First-principles data

crystal, space group, case, theory, remark, result, experiment
EuPdGe3, I4mm, "(1 0 0) face, 8.9-Å-thick slab", HSE06, -, E_vac − EF 4.23 eV, -
K2LiAlP2, Ibam, -, LDA, -, mh* (harmonic average over directions) 2.089 m0, -
MnTiVS4, Cm, "(0 1 0) face, 6.5-Å-thick slab", r2SCAN, -, largest local spin magnetic moment μ_spin 4.401 Bohr magnetons, -
karrooite (MgTi2O5), Cmcm, "substitutional As impurity at the Mg site, 1 out of 6", r²SCAN+D3(BJ)-ATM, -, computed maximum bandgap in the neighbourhood of the Fermi energy 1.987 eV; computed HOMO-LUMO energy gap ΔEHL 0.026 eV, undoped MgTi2O5 (Cmcm): band gap 3.6 eV (298 K)
TiMnTe4, P-3m1, "neutral vacancy on the Ti sublattice, 24-atom supercell", HSE06, -, "near-Fermi-level density of states (DOS, window half-width ≈ 0.4 eV) 0.381 states/eV per atom; spin polarization P close to the Fermi level 23.00 %; total magnetization of the cell 11.73 Bohr magnetons; largest local spin magnetic moment μ_spin 3.981 Bohr magnetons", -
Mn2Al5, R-3m, "substitutional vanadium impurity at the Mn site, 1 out of 8", mTASK, doubtful, total magnetization of the cell 20.37 Bohr magnetons, -
D019 Ti3In, P63/mmc, -, SOGGA, -, "near-Fermi-level density of states (DOS, window half-width ≈ 0.4 eV) 1.286 states/eV per atom", -
Rb5H3Cl2, C2/m, "(100) surface, 18.7 Å film", PBEsol, -, electron affinity 0.67 eV, -
Hf2Ti6C5, Cm, "neutral Hf vacancy (3-fold site), 26-atom cell, from the pure elements", PET-OMAD-S (machine-learned potential), -, defect formation enthalpy ΔHf 3.77 eV, -
Ga4AlP3Sb2, Cm, "neutral native Ga interstitial, 30-atom cell, chemical potentials of the pure elements", r²SCAN+D3(BJ)+SOC, -, defect formation enthalpy ΔHf 2.95 eV, -
TiAg4, I4/m, -, PBEsol, -, ΔEf 0.00 eV/atom, -
MgCdHgZnS4, I-4, -, SOGGA, -, mh* (harmonic average over directions) 0.425 m0; G_VRH 19.87 GPa; VRH-averaged elastic modulus E 54.14 GPa; largest normal-mode wavenumber at the simulation cell's Brillouin-zone center 355.0 cm-1; Poisson's ratio from the Hill-averaged bulk and shear moduli 0.362; longitudinal wave velocity of the polycrystalline aggregate 4.346 km/s, -
ScPdGa, P-6m2, "neutral vacancy on the Pd sublattice, 36-atom cell, chemical potentials of the pure elements", r2SCAN, doubtful, defect formation enthalpy ΔHf 2.14 eV, -
Sn4Ge3Si5, Pmm2, "neutral vacancy on the Ge sublattice (site 2 of 3), 24-atom supercell", r2SCAN, -, "near-Fermi-level density of states (DOS, window half-width ≈ 0.4 eV) 0.204 states/eV per atom", -
RbKCd2As2, P-3m1, "(11-20) surface, 6.8 Å film", HSE06, -, computed minimum direct band gap 0.978 eV, -
β′-MoO3, -, -, WC, doubtful: it includes the strain energy of another functional's geometry, ΔEf -2.00 eV/atom, "MoO3 (molybdite, Pnma): formation enthalpy -745.2 kJ/mol (298 K)"
La3IrAu, Cmcm, "neutral vacancy on the Ir sublattice, 30-atom cell, chemical potentials of the pure elements", PBEsol, -, defect formation enthalpy ΔHf 2.02 eV, -
ordered Hg0.5Zn0.5O, I-42d, "substitutional Ag impurity at the Hg site, 1 out of 8", r2SCAN, -, substitution energy E_sub 0.91 eV, -
CsCuBr3, C2221, "neutral Cu vacancy, 40-atom cell, from the pure elements", PBEsol, doubtful, defect formation enthalpy ΔHf 1.47 eV, -
InBi2Te4, R-3m, "free-standing 2D crystal, 1 ML", rVV10, -, "near-Fermi-level density of states (DOS, window half-width ≈ 0.2 eV) 0.564 states/eV per atom", -
Nb2B3, Cmcm, "(0 0 1) face, 4.7-Å-thick slab", r2SCAN, doubtful, "near-Fermi-level density of states (DOS, window half-width ≈ 0.2 eV) 0.406 states/eV per atom", -
HgZn4S4Se, Imm2, "(1 0 0) face, 5.8-Å-thick slab", HSE06, -, computed band-gap energy 2.61 eV, -
VRh6Al, P4/mmm, -, HSE12s, -, "near-Fermi-level density of states (DOS, window half-width ≈ 0.4 eV) 0.488 states/eV per atom", -
CuHg2InSe4, Cm, "(010) surface, 10.5 Å film", MS0, doubtful: it includes the strain energy of another functional's geometry, γ_surf 0.19 J m⁻², -